PBEsol on r2SCAN+rVV10 geometries predicts that a shorted capacitor of wurtzite Al0.67Sc0.33N (0001) between Pt(111) electrodes (8 cation planes thick, ordered alloy with zigzag chains of the rarer cation, fcc Pt strained to fit the film, abrupt single-domain model, with Ti in place of the metal of the electrode's first plane at its top interface) (remark: not checked against measurements; an electrode reconstructed) has a ΔΦBn (mean of top and bottom interfaces, up minus down polarization) of -0.18 eV and an areal energy difference ΔE/A (polarised up minus polarised down) of 2.92 J/m2.
RPBE//rev-vdW-DF2 gives H2 adsorbed on Rh(111) precovered with 7.9 NH per nm² (1.01 nm² cell) (remark: a rough estimate, and no saddle) a ΔE_pen of the molecule through the layer, relative to the free gas-phase molecule of 0.63 eV.